Relaxed structures from a DFT study of a C vacancy near the interface of SiO2 on 4H-SiC(1-100)

They can include metastable forms and reference structures, such as a clean host or a free molecule. Learned potentials proposed many of the starting structures, and made any amorphous part.

A periodic cell (C79H4O69Si112, charge -4), relaxed in r2SCAN:
264
Lattice="12.3112 0 0 0 10.0772 0 -0.1149 0.7693 25.09" pbc="T T T"
Si 4.479 5.283 0.217
Si 7.556 5.263 0.188
C 1.408 7.178 0.224
C 4.529 7.179 0.226
H 2.983 10.014 0.194
Si 10.654 5.152 0.322
Si 1.41 5.289 0.31
C 10.586 7.043 0.296
C 7.582 7.04 0.401
Si 6.031 2.691 1.146
Si 2.963 2.781 1.136
C 9.087 4.544 1.132
C 6.008 4.563 1.059
Si 6.111 7.726 1.135
Si 2.982 7.753 1.147
Si 12.16 7.752 1.125
Si 9.11 2.706 1.228
Si 12.218 2.656 1.164
C 12.222 4.546 1.165
C 2.959 4.672 1.198
Si 9.045 7.718 1.162
C 2.972 9.624 1.22
C 6.094 9.636 1.214
C 9.123 9.641 1.207
C 12.159 9.635 1.194
Si 1.425 0.188 2.049
C 1.455 2.086 2.035
C 4.481 2.094 2.022
Si 4.528 0.192 2.05
Si 7.597 0.182 2.111
Si 10.645 0.176 2.107
C 7.563 2.084 2.084
C 10.673 2.078 2.079
Si 6.039 5.225 2.885
Si 9.107 5.226 2.91
Si 12.205 5.201 2.944
C 2.969 7.134 2.941
C 12.197 7.102 2.914
Si 2.973 5.246 2.963
C 6.028 7.117 2.952
C 9.142 7.117 2.973
Si 1.444 2.704 3.828
Si 4.499 2.705 3.817
Si 7.575 2.707 3.841
Si 10.672 2.704 3.84
C 1.436 4.594 3.849
C 4.512 4.594 3.824
C 7.574 4.593 3.813
C 10.659 4.59 3.824
Si 1.428 7.741 3.823
Si 4.515 7.745 3.836
Si 7.587 7.723 3.832
Si 10.669 7.728 3.841
C 1.428 9.632 3.831
C 4.518 9.637 3.836
C 7.599 9.62 3.87
C 10.672 9.621 3.867
Si 2.977 0.179 4.723
Si 6.054 0.18 4.732
Si 9.135 0.177 4.745
Si 12.213 0.182 4.736
C 2.973 2.076 4.719
C 6.035 2.076 4.722
C 9.127 2.076 4.718
C 12.214 2.08 4.718
Si 1.441 5.219 5.631
Si 4.518 5.218 5.607
Si 7.588 5.22 5.599
Si 10.676 5.221 5.605
C 1.444 7.116 5.613
C 4.52 7.115 5.616
C 7.603 7.112 5.615
C 10.691 7.113 5.621
Si 2.976 2.694 6.505
Si 6.038 2.693 6.506
Si 9.135 2.701 6.489
Si 12.218 2.701 6.499
C 2.987 4.587 6.515
C 6.05 4.582 6.489
C 9.138 4.591 6.487
C 12.208 4.591 6.509
Si 2.991 7.732 6.516
Si 6.069 7.734 6.503
Si 9.149 7.737 6.503
Si 12.223 7.738 6.52
C 2.985 9.621 6.499
C 6.068 9.624 6.503
C 9.154 9.626 6.513
C 12.226 9.628 6.509
C 1.437 2.076 7.375
C 4.502 2.067 7.4
C 7.599 2.072 7.366
C 10.672 2.087 7.372
Si 4.526 10.249 7.393
Si 1.454 10.261 7.404
Si 7.614 10.255 7.39
Si 10.694 10.267 7.403
Si 2.997 5.203 8.319
Si 6.053 5.201 8.27
Si 9.153 5.224 8.271
Si 12.22 5.217 8.302
C 3.014 7.102 8.294
C 6.095 7.099 8.268
C 9.165 7.116 8.276
C 12.233 7.113 8.299
Si 7.598 2.694 9.143
C 7.603 4.583 9.109
C 4.556 9.595 9.145
Si 1.45 2.675 9.18
Si 4.464 2.672 9.215
Si 10.683 2.712 9.159
C 1.439 4.576 9.174
C 4.544 4.564 9.206
C 10.672 4.608 9.206
Si 1.476 7.739 9.181
Si 4.579 7.709 9.185
Si 7.634 7.736 9.169
Si 10.693 7.753 9.188
C 1.465 9.617 9.169
C 7.643 9.622 9.158
C 10.718 9.635 9.174
C 6.061 2.049 9.979
C 9.148 2.076 10.019
C 12.195 2.093 10.017
Si 6.09 10.245 10.021
C 2.924 2.02 10.085
Si 3.024 10.227 10.062
Si 9.188 10.273 10.054
Si 12.259 10.282 10.088
Si 7.61 5.215 10.862
C 1.506 7.123 10.941
Si 4.571 5.144 11.043
Si 1.474 5.228 10.956
Si 10.684 5.289 11.014
C 4.662 7.049 10.957
C 7.673 7.118 10.95
C 10.696 7.177 10.986
Si 6.032 2.627 11.743
Si 9.242 2.685 11.794
Si 0.066 2.839 11.779
C 2.966 4.566 11.812
C 9.108 4.562 11.764
Si 3.114 7.654 11.797
Si -0.022 7.785 11.811
Si 6.165 7.771 11.85
C 3.138 9.473 11.782
C 6.157 9.639 11.779
C 9.241 9.706 11.849
C 6.189 4.514 11.883
C 12.201 4.728 11.911
Si 9.179 7.83 11.867
C 0.016 9.641 11.884
Si 2.424 2.503 12.054
C 4.568 2.017 12.632
C 7.64 2.106 12.633
Si 1.703 10.279 12.631
C 10.829 2.112 12.674
Si 4.611 10.253 12.68
Si 7.66 10.323 12.677
Si 10.825 10.322 12.777
O 8.696 4.946 13.138
O 3.257 6.943 13.282
O 12.226 7.138 13.322
Si 7.162 4.425 13.524
Si 2.984 5.329 13.476
O 6.415 7.465 13.485
O 9.007 7.563 13.504
Si 0.081 5.534 13.604
H 10.774 2.516 13.693
O 2.323 2.713 13.815
O 7.357 2.82 13.895
Si 3.913 2.834 14.087
H 4.636 9.686 14.05
O 1.547 5.283 14.237
O 7.63 9.707 14.198
O 1.826 9.771 14.216
O 4.124 4.486 14.308
Si 7.691 8.08 14.335
O 10.884 9.878 14.37
O 11.376 5.139 14.808
O 6.761 5.104 14.906
O 4.341 2.146 15.483
Si 1.89 9.065 15.659
O 2.894 7.787 15.849
O 7.748 7.806 15.934
Si 11.287 9.419 15.87
O 0.36 8.582 15.955
O 11.093 3.092 16.395
Si 11.377 4.69 16.352
Si 6.197 5.216 16.406
O 5.216 6.504 16.422
O 10.101 8.58 16.547
O 11.524 0.609 16.846
O 2.388 10.152 16.779
Si 4.268 2.906 16.892
Si 4.15 7.615 16.88
O 3 3.91 16.999
O 5.531 3.88 17.023
O 0.488 4.934 17.137
O 10.18 5.42 17.129
O 4.761 9.138 17.063
Si 8.647 8.345 17.211
O 7.494 5.3 17.328
Si 11.764 2.054 17.437
O 1.015 2.423 17.644
Si 3.708 10.218 17.74
Si 1.604 3.93 17.777
O 4.229 1.669 17.944
O 8.02 9.685 17.902
Si 8.873 5.554 18.072
O 3.604 7.183 18.343
O 8.8 7.172 18.357
O 11.133 2.27 18.903
O 8.978 4.422 19.239
O 3.399 9.653 19.225
O 1.949 4.295 19.313
Si 8.26 10.216 19.46
O 9.868 9.853 19.554
O 8.091 1.803 19.694
Si 3.773 8.116 19.686
O 0 8.409 19.981
O 5.245 8.017 20.24
Si 8.661 3.233 20.341
O 7.269 9.392 20.41
Si 11.403 2.242 20.503
Si 11.092 9.391 20.512
O 2.539 7.643 20.636
Si 1.332 4.431 20.8
O 0.624 5.89 20.875
Si 0.967 7.483 20.943
O 11.778 0.732 20.959
O 0.261 3.238 20.986
O 10.02 2.788 21.12
O 6.922 6.472 21.213
Si 6.583 8.118 21.372
O 7.803 4.016 21.487
O 10.411 8.528 21.636
O 2.499 4.198 21.929
Si 7.819 5.522 22.172
O 9.319 6.201 22.256
O 0.689 7.957 22.465
O 7.926 8.367 22.487
Si 9.402 7.805 22.649
O 5.477 8.239 22.623
O 2.929 9.005 23.192
Si 2.723 4.529 23.501
Si 1.388 8.804 23.639
O 7.34 5.416 23.734
Si 4.482 8.877 23.664
O 0.703 10.302 23.695
O 4.056 5.436 23.787
O 4.933 10.463 23.765
O 7.591 0.852 23.898
O 10.427 0.858 23.887
O 1.409 5.415 23.895
H 10.638 5.461 24.021
O 10.288 8.16 23.991
Si 11.91 1.033 24.571
Si 6.122 1.071 24.604
Si 9.007 1.174 24.632
O 2.807 3.269 24.568
O 5.901 2.688 24.773
O 12.149 2.654 24.771
O 9.018 2.801 24.83

A periodic cell (C79H4O69Si112, charge -2), relaxed in r2SCAN:
264
Lattice="12.3112 0 0 0 10.0772 0 -0.1149 0.7693 25.09" pbc="T T T"
Si 7.637 5.162 0.183
Si 4.543 5.271 0.168
C 7.776 7.067 0.206
C 1.505 7.18 0.236
C 4.622 7.187 0.15
H 3.052 10.024 0.173
Si 1.492 5.288 0.314
Si 10.762 5.137 0.351
C 10.757 7.03 0.37
C 6.088 4.569 1.041
Si 6.112 2.685 1.136
Si 3.042 2.775 1.115
C 9.166 4.534 1.121
Si 3.072 7.756 1.135
Si 6.179 7.766 1.061
Si -0.002 2.645 1.161
Si 9.199 2.69 1.229
C 0.003 4.531 1.169
C 3.051 4.67 1.174
Si 9.229 7.751 1.205
Si 12.295 7.755 1.189
C 3.06 9.624 1.196
C 6.184 9.649 1.159
C 9.208 9.647 1.181
C 12.249 9.633 1.192
Si 1.516 0.188 2.047
Si 4.608 0.196 2.027
C 1.546 2.08 2.021
C 4.566 2.095 1.994
Si 7.68 0.183 2.098
Si 10.739 0.18 2.105
C 7.645 2.079 2.063
C 10.759 2.075 2.068
C 6.165 7.108 2.849
Si 3.062 5.24 2.947
Si 6.126 5.208 2.876
Si 9.194 5.203 2.921
C -0.01 7.094 2.94
C 3.071 7.129 2.913
C 9.223 7.1 2.947
Si -0.014 5.192 2.953
Si 1.529 2.697 3.818
Si 4.586 2.7 3.8
Si 7.664 2.696 3.835
Si 10.758 2.694 3.841
C 1.53 4.587 3.83
C 4.602 4.59 3.8
C 7.654 4.585 3.794
C 10.742 4.583 3.813
Si 1.529 7.737 3.83
Si 4.619 7.742 3.789
Si 7.679 7.726 3.822
Si 10.763 7.723 3.848
C 1.517 9.626 3.817
C 4.612 9.63 3.801
C 7.683 9.615 3.846
C 10.752 9.612 3.853
Si -0.013 0.177 4.732
Si 3.064 0.173 4.705
Si 6.138 0.176 4.719
Si 9.22 0.175 4.744
C -0.008 2.073 4.703
C 3.061 2.069 4.691
C 6.122 2.07 4.689
C 9.212 2.07 4.703
Si 1.522 5.209 5.617
Si 4.604 5.213 5.593
Si 7.669 5.209 5.593
Si 10.751 5.211 5.613
C 1.527 7.107 5.601
C 4.614 7.11 5.565
C 7.68 7.105 5.588
C 10.761 7.105 5.61
Si -0.023 2.693 6.499
Si 3.054 2.69 6.476
Si 6.134 2.688 6.475
Si 9.228 2.692 6.494
C -0.019 4.582 6.485
C 3.068 4.58 6.488
C 6.132 4.577 6.472
C 9.207 4.582 6.47
Si -0.015 7.734 6.512
Si 3.074 7.725 6.486
Si 6.146 7.729 6.486
Si 9.222 7.735 6.504
C -0.012 9.621 6.495
C 3.064 9.614 6.474
C 6.144 9.617 6.482
C 9.229 9.621 6.502
C 4.589 2.061 7.337
C 7.677 2.066 7.337
C 1.524 2.064 7.36
C 10.761 2.086 7.377
Si 1.527 10.248 7.386
Si 4.601 10.243 7.37
Si 7.688 10.251 7.385
Si 10.768 10.271 7.409
C 6.152 7.094 8.247
Si 3.067 5.2 8.287
Si 6.139 5.2 8.261
Si 9.225 5.225 8.259
Si 12.267 5.222 8.275
C -0.014 7.11 8.281
C 3.081 7.093 8.259
C 9.218 7.115 8.267
Si 1.522 2.673 9.148
Si 4.594 2.683 9.115
Si 7.691 2.68 9.121
C 1.501 4.567 9.146
C 7.678 4.577 9.119
C 4.611 9.594 9.129
C 7.694 9.608 9.144
Si 10.76 2.754 9.24
C 4.611 4.57 9.172
C 10.738 4.639 9.153
Si 1.536 7.721 9.15
Si 4.63 7.706 9.155
Si 7.685 7.73 9.16
Si 10.748 7.719 9.207
C 1.534 9.6 9.155
C 10.78 9.608 9.171
C 6.122 2.056 9.927
C 0.021 2.04 10.013
C 3.066 2.031 9.996
C 9.218 2.044 9.967
Si 3.082 10.209 10.03
Si 6.153 10.255 10.006
Si 0.003 10.248 10.076
Si 9.237 10.257 10.051
Si 1.497 5.202 10.927
Si 7.646 5.209 10.897
C 1.543 7.1 10.916
C 4.658 7.07 10.94
C 7.686 7.109 10.934
Si 10.714 5.113 11.043
Si 4.649 5.161 11.001
C 10.733 7.098 11.007
Si 11.779 2.944 11.555
Si 6.191 2.622 11.703
Si 3.056 2.624 11.753
Si 9.19 2.639 11.767
C 3.017 4.506 11.774
Si -0.003 7.73 11.813
Si 3.112 7.666 11.786
Si 6.179 7.785 11.82
C 3.104 9.546 11.827
C 6.154 9.64 11.756
C 9.259 9.633 11.828
C 6.196 4.521 11.876
C 9.078 4.514 11.873
Si 9.201 7.773 11.864
C 0.029 9.624 11.892
C 0.022 4.676 11.951
O 1.788 1.836 12.531
C 7.67 2.027 12.486
C 4.595 2.058 12.588
Si 7.692 10.354 12.641
C 10.715 2.017 12.729
Si 1.613 10.259 12.67
Si 4.648 10.251 12.672
Si 10.774 10.255 12.771
O 3.213 6.873 13.237
O 8.626 4.739 13.272
O 0.056 7.077 13.332
O 6.355 7.501 13.45
Si 3.002 5.264 13.453
O 8.964 7.463 13.492
Si 7.044 4.369 13.629
Si 0.155 5.466 13.617
H 10.688 2.45 13.732
H 4.668 9.795 14.081
Si 4.752 2.921 14.175
O 7.654 9.671 14.152
O 4.151 4.472 14.268
O 1.605 5.079 14.262
Si 7.659 8.05 14.304
O 1.678 9.89 14.251
O 10.804 9.762 14.351
O 6.324 3.119 14.475
O 11.396 5.108 14.786
O 6.812 5.407 14.895
O 3.998 2.188 15.409
O 2.804 7.886 15.69
Si 1.732 9.108 15.655
O 7.669 7.837 15.929
Si 11.173 9.425 15.878
O 0.238 8.56 15.976
Si 11.228 4.729 16.337
Si 6.081 5.303 16.333
O 5.077 6.584 16.422
O 10.928 3.14 16.463
O 9.976 8.697 16.66
O 11.491 0.666 16.754
Si 4.04 2.992 16.82
Si 3.988 7.69 16.784
O 2.205 10.178 16.796
O 5.319 3.958 16.857
O 2.807 4.019 17.01
O 9.961 5.484 16.98
O 4.599 9.2 17.076
O 0.285 5.013 17.206
Si 8.501 8.378 17.227
Si 11.643 2.075 17.444
O 7.262 5.309 17.418
O 0.872 2.504 17.689
Si 3.54 10.295 17.714
Si 1.427 4.024 17.816
O 4.045 1.751 17.887
Si 8.713 5.573 18.006
O 7.77 9.671 17.958
O 3.24 7.26 18.171
O 8.652 7.181 18.359
O 11.003 2.147 18.925
O 8.905 4.398 19.141
O 3.213 9.726 19.209
O 1.782 4.386 19.354
Si 3.333 8.132 19.53
Si 8.011 10.236 19.485
O 9.584 9.833 19.629
O 7.879 1.821 19.767
O 4.803 7.842 20.135
Si 8.552 3.284 20.297
O 11.691 8.204 20.343
O 2.078 7.697 20.435
Si 11.265 2.194 20.521
O 7.011 9.353 20.471
Si 10.666 9.413 20.747
Si 1.199 4.38 20.857
O 0.18 3.129 20.995
O 11.531 0.682 21.053
O 9.891 2.823 21.095
O 0.404 5.789 21.05
Si 0.62 7.397 21.054
Si 6.105 8.1 21.053
O 6.925 6.702 21.215
O 7.766 4.209 21.415
O 2.43 4.164 21.925
O 9.678 9.001 21.949
Si 7.793 5.675 22.144
O 9.238 6.449 22.322
O 5.498 8.348 22.525
O 0.629 7.924 22.567
Si 9.382 7.904 23.065
O 2.948 8.968 23.114
Si 2.745 4.514 23.48
Si 4.485 8.928 23.621
O 4.099 5.423 23.737
O 7.315 5.489 23.695
Si 1.419 8.798 23.654
O 0.785 10.313 23.687
O 4.978 10.494 23.738
O 7.66 0.893 23.858
O 10.506 0.865 23.891
O 1.462 5.428 23.895
O 8.006 8.244 23.901
H 10.701 5.5 24.025
O 10.662 8.121 24.04
O 2.866 3.263 24.547
Si 11.994 1.036 24.572
Si 6.186 1.111 24.561
Si 9.082 1.198 24.608
O 5.974 2.722 24.739
O -0.083 2.656 24.761
O 9.091 2.821 24.812

A periodic cell (C79H4O69Si112, charge -1, net moment 1 μB), relaxed in r2SCAN:
264
Lattice="12.3112 0 0 0 10.0772 0 -0.1149 0.7693 25.09" pbc="T T T"
Si 7.636 5.162 0.181
Si 4.542 5.271 0.168
C 7.775 7.066 0.206
C 1.504 7.178 0.235
C 4.621 7.186 0.151
H 3.053 10.022 0.173
Si 10.761 5.136 0.348
Si 1.492 5.287 0.312
C 10.756 7.029 0.37
C 6.089 4.569 1.045
Si 6.111 2.684 1.136
Si 3.041 2.775 1.114
C 9.165 4.533 1.123
Si 3.071 7.755 1.131
Si 6.178 7.765 1.058
Si -0.002 2.644 1.158
Si 9.198 2.689 1.227
C 0.002 4.53 1.17
C 3.049 4.669 1.177
Si 9.228 7.75 1.202
Si 12.295 7.753 1.185
C 3.059 9.622 1.196
C 6.183 9.648 1.159
C 9.207 9.646 1.181
C 12.248 9.632 1.192
Si 1.515 0.186 2.043
Si 4.608 0.195 2.025
C 1.545 2.079 2.022
C 4.565 2.094 1.997
Si 7.678 0.181 2.095
Si 10.738 0.178 2.1
C 7.645 2.078 2.065
C 10.758 2.073 2.069
Si 3.061 5.239 2.947
Si 6.124 5.207 2.876
Si 9.193 5.201 2.919
C -0.011 7.092 2.94
C 3.069 7.128 2.915
C 6.163 7.106 2.852
C 9.221 7.098 2.949
Si 12.296 5.191 2.95
Si 1.53 2.695 3.813
Si 4.584 2.698 3.798
Si 7.662 2.694 3.831
Si 10.757 2.692 3.836
C 1.527 4.585 3.835
C 4.6 4.589 3.803
C 7.655 4.583 3.8
C 10.741 4.58 3.815
Si 1.528 7.735 3.826
Si 4.618 7.741 3.786
Si 7.677 7.724 3.819
Si 10.762 7.721 3.842
C 1.516 9.623 3.817
C 4.61 9.629 3.802
C 7.681 9.612 3.847
C 10.751 9.61 3.853
Si -0.014 0.173 4.725
Si 3.063 0.171 4.702
Si 6.137 0.174 4.716
Si 9.217 0.17 4.739
C -0.009 2.07 4.702
C 3.058 2.067 4.694
C 6.121 2.068 4.692
C 9.211 2.067 4.705
Si 1.52 5.21 5.617
Si 4.603 5.212 5.59
Si 7.669 5.21 5.594
Si 10.748 5.21 5.605
C 1.525 7.106 5.603
C 4.612 7.109 5.569
C 7.679 7.103 5.592
C 10.759 7.102 5.61
Si -0.017 2.691 6.485
Si 3.056 2.689 6.473
Si 6.131 2.686 6.472
Si 9.22 2.689 6.484
C -0.026 4.58 6.494
C 3.065 4.579 6.492
C 6.131 4.575 6.474
C 9.212 4.58 6.481
Si -0.017 7.728 6.507
Si 3.073 7.725 6.483
Si 6.144 7.728 6.484
Si 9.22 7.729 6.5
C -0.013 9.616 6.495
C 3.062 9.613 6.476
C 6.142 9.616 6.484
C 9.226 9.616 6.503
C 4.587 2.06 7.339
C 7.677 2.063 7.34
C 1.52 2.063 7.363
C 10.764 2.074 7.363
Si 1.525 10.245 7.381
Si 4.599 10.242 7.368
Si 7.685 10.247 7.382
Si 10.766 10.254 7.398
Si 3.067 5.202 8.285
Si 6.136 5.201 8.257
Si 9.218 5.214 8.271
Si 12.267 5.213 8.285
C -0.021 7.103 8.285
C 3.076 7.096 8.263
C 6.151 7.095 8.251
C 9.221 7.106 8.271
Si 1.522 2.675 9.142
Si 4.595 2.683 9.111
Si 7.687 2.679 9.12
C 1.501 4.566 9.149
C 7.672 4.574 9.12
Si 1.531 7.721 9.149
C 4.608 9.594 9.131
C 7.694 9.609 9.147
Si 10.755 2.713 9.166
C 4.61 4.571 9.175
C 10.736 4.604 9.199
Si 4.628 7.707 9.157
Si 7.684 7.728 9.162
Si 10.746 7.721 9.198
C 1.527 9.606 9.159
C 10.777 9.609 9.171
C 6.121 2.056 9.931
C 3.061 2.031 9.995
C 9.236 2.05 9.966
C -0.005 2.058 10.025
Si 3.08 10.21 10.03
Si 6.149 10.253 10.008
Si -0.005 10.243 10.075
Si 9.235 10.253 10.051
Si 1.499 5.205 10.92
Si 7.647 5.205 10.892
C 1.538 7.101 10.919
C 4.654 7.072 10.945
C 7.686 7.106 10.937
Si 4.649 5.165 10.999
C 10.732 7.111 11.009
Si 10.705 5.186 11.051
Si 3.062 2.632 11.746
Si 6.188 2.622 11.707
Si 11.968 2.854 11.67
Si 9.176 2.619 11.765
C 3.012 4.51 11.772
C 9.096 4.5 11.849
Si 0.001 7.734 11.818
Si 3.109 7.67 11.791
Si 6.176 7.782 11.827
C 3.098 9.554 11.831
C 6.148 9.636 11.758
C 9.259 9.63 11.829
C 6.201 4.524 11.878
C -0.011 4.653 11.933
Si 9.19 7.775 11.874
C 0.023 9.624 11.895
O 1.731 1.859 12.492
C 7.671 2.006 12.471
C 4.585 2.06 12.595
Si 7.687 10.338 12.64
C 10.723 2.024 12.713
Si 1.606 10.255 12.674
Si 4.646 10.251 12.68
Si 10.766 10.246 12.777
O 3.2 6.876 13.239
O 8.646 4.718 13.252
O 0.046 7.061 13.325
Si 3.002 5.267 13.454
O 6.354 7.497 13.454
O 8.96 7.459 13.496
Si 7.05 4.402 13.631
Si 0.137 5.455 13.625
H 10.664 2.451 13.719
H 4.665 9.795 14.087
Si 4.761 2.933 14.181
O 1.594 5.058 14.236
O 7.652 9.666 14.15
O 4.159 4.484 14.26
Si 7.656 8.046 14.318
O 1.681 9.924 14.255
O 6.339 3.134 14.447
O 10.801 9.777 14.354
O 11.383 5.094 14.785
O 6.837 5.422 14.903
O 4.009 2.2 15.41
O 2.812 7.908 15.68
Si 1.739 9.128 15.661
O 7.671 7.84 15.938
Si 11.176 9.431 15.885
O 0.244 8.57 15.957
Si 11.222 4.725 16.347
Si 6.089 5.323 16.341
O 5.079 6.599 16.404
O 10.927 3.136 16.467
O 9.979 8.698 16.654
O 11.5 0.67 16.754
Si 4.046 3.004 16.826
O 5.326 3.97 16.837
Si 3.993 7.706 16.782
O 2.21 10.194 16.8
O 2.81 4.028 17.005
O 9.954 5.484 16.976
O 4.604 9.216 17.07
O 0.287 5.016 17.197
Si 8.507 8.383 17.239
O 7.259 5.331 17.432
Si 11.647 2.078 17.453
O 0.876 2.511 17.684
Si 3.547 10.306 17.721
Si 1.431 4.03 17.816
O 4.053 1.764 17.889
Si 8.716 5.578 18.018
O 7.775 9.676 17.959
O 3.244 7.272 18.163
O 8.666 7.187 18.367
O 11.008 2.146 18.93
O 8.908 4.399 19.144
O 3.22 9.732 19.211
O 1.785 4.392 19.351
Si 3.336 8.136 19.531
Si 8.014 10.24 19.491
O 9.587 9.834 19.629
O 7.883 1.823 19.77
O 4.806 7.842 20.131
Si 8.555 3.284 20.303
O 11.692 8.205 20.342
O 2.079 7.701 20.429
Si 11.269 2.194 20.528
O 7.013 9.354 20.472
Si 10.668 9.414 20.749
Si 1.202 4.381 20.857
O 0.187 3.129 20.994
O 0.407 5.79 21.048
O 11.532 0.682 21.059
O 9.895 2.826 21.099
Si 0.621 7.398 21.051
Si 6.107 8.1 21.052
O 6.927 6.703 21.215
O 7.767 4.209 21.417
O 2.435 4.165 21.924
O 9.677 9.001 21.949
Si 7.792 5.675 22.144
O 9.237 6.447 22.328
O 5.498 8.347 22.524
O 0.63 7.922 22.565
Si 9.381 7.904 23.065
O 2.949 8.966 23.114
Si 2.747 4.512 23.478
Si 1.419 8.796 23.65
Si 4.486 8.927 23.617
O 4.1 5.42 23.741
O 7.312 5.487 23.697
O 0.786 10.312 23.688
O 4.975 10.493 23.74
O 7.658 0.893 23.858
O 10.505 0.864 23.891
O 1.462 5.424 23.897
O 8.006 8.246 23.904
H 10.7 5.493 24.025
O 10.661 8.122 24.041
O 2.866 3.261 24.549
Si 11.994 1.035 24.569
Si 6.184 1.111 24.558
Si 9.081 1.198 24.605
O 5.973 2.721 24.742
O -0.084 2.654 24.762
O 9.09 2.82 24.813
